First-principles data

[r²SCAN molecular dynamics] m-HfO2(001), bare and reconstructed, then with O replaced by 2 Cl at 2.8 per nm², recoil ejection of HfCl from the surface, outward-normal kick to the whole HfCl group incl. shared ligands, 5 Hf-O, 1 Hf-Cl and 1 Cl-Hf bonds to the surface, Hf 3.62 Å below the highest atom, 1.06 nm² cell, 0 K, one trajectory, 25.31 eV recoil, departing fragment = kicked atoms plus ligands that stayed on them, minus any that broke away: magnetic moment within the departing fragment's atomic spheres (at 244.41 fs) = 0.03 μB